Q: What does r2SCAN+rVV10 give for the reaction Ge2H6(g) → GeH3* + GeH3* (dissociative adsorption; the two halves go to facing atoms of two dimer rows) at whichever two nearby dimer atoms give the lowest path (bare Si and bare Si) on clean 2×1 reconstruction of Si(001), using a four-dimer slab cell (1.18 nm² supercell) (remark: not checked against measurements)?
A: The adsorption energy of the reactant before it reacts (negative values mean binding) is -0.71 eV and the reaction energy at the most stable site found, from separated reactants to product is -2.58 eV.

Task: estimate the HSE06-D3(BJ)//r2SCAN+rVV10 with a ωB97M-V cluster correction result for the etch step (*O)Si(CH3)3 + HF(g) → *OH + SiF(CH3)3(g) (HF breaking the last Si-O back bond) on (101) surface of α-cristobalite SiO2 with a single-silanol density of 4.9 nm⁻² (cell area 1.63 nm²) (remark: not checked against measurements).
Answer: ΔE_ads prior to reaction (< 0 when bound) -0.63 eV, net energy change from isolated reactants to isolated products -0.04 eV, relative energy of the adsorbed product state (separated reactants = 0) -0.65 eV and energy required to desorb the volatile reaction product 0.61 eV

Q: What does ωB97M-V//r2SCAN+rVV10 give for the etch step *AlF2 + HCl(g) → *AlF2-Cl + H (on 1 N) (HCl splitting its H-Cl bond) on AlN(0001), with three F for every four top Al atoms (1.00 nm² supercell) (remark: not checked against measurements; the polar slab has an unscreened field)?
A: The ΔE_ads before reaction (negative if bound) is -1.10 eV.

Q: What does HSE06-D3(BJ)//r2SCAN+rVV10 give for the etch step *Hf + *OH + HBr(g) → *Hf-Br + H2O(g) (HBr turning OH into H2O; once the site has reacted with 1 HBr) on clean monoclinic HfO2(001) surface (1.06 nm² supercell) (remark: not checked against measurements; the reference surface relaxed to a lower form; the surface is metastable, as it has a lower form)?
A: The ΔE_ads before reaction (negative if bound) is -0.69 eV, the energy of reaction between the separated reactants and the separated products is -0.34 eV, the reaction energy with products still adsorbed, relative to the separated reactants is -0.72 eV and the reaction energy of the product desorption step is 0.38 eV.